Simulation summary

According to DFT-HSE06, NaO4PbSm in P4_122 (remark: 4f moments left out) has a net moment of 0.00 μB/atom.
According to r²SCAN+U, Co2CrLi3O6 in P-3m1 has a volume of 8.2 Å³/atom.
According to DFT-r2SCAN, CaHf2N4Zn in Pm has an energy of formation of -1.42 eV/atom.
At the DFT-r2SCAN level, Se4Sr2Zr in Pbam shows a volume of 28.6 Å³/atom.
At the DFT-r2SCAN level, SrLaNi8B2 in P6/mmm shows a net moment of 0.00 μB/atom.
According to r²SCAN+U, CoO (cobalt(II) oxide) in Fm-3m has a bulk modulus of 193 GPa. As measured, CoO (rock salt, Fm-3m) has a bulk modulus of 185.1 GPa (single crystal, from stiffness constants).
At the r²SCAN+rVV10 level, MnSe3Zr in P-31m shows a largest atomic moment of 4.30 μB, a magnetisation of 0.00 T and a lead of parallel spins over the best other order of -89 meV per magnetic atom.
At the r²SCAN+U level, CaMoNiO6 in P-1 shows a largest atomic moment of 1.63 μB, a magnetisation of 0.00 T and a lead of parallel spins over the best other order of -4 meV per magnetic atom.
At the r²SCAN+U level, CaFeO2 in I4_1/amd shows a net moment of 0.00 μB/atom.
At the DFT-HSE06 level, K3Na(SeS)(CO3) in P1 shows a theoretical least direct gap of 2.89 eV and a theoretical band gap with spin-orbit coupling of 2.83 eV.
At the r²SCAN+rVV10 level, NbSbSe4 in P2/m shows an energy above competing phases of 46 meV/atom.
According to r²SCAN+DMFT at 600 K with J = 0.5 eV and a fixed double counting, paramagnetic, CoCrRuSi in F-43m (j: 0.5, double counting: fixed, bands: r2scan, kelvin: 600) has a paramagnet's gap by DMFT of 0.0 eV, a paramagnet's largest lasting local moment along one axis by DMFT of 1.39 μB and a largest instantaneous local moment along one axis by DMFT of 2.26 μB.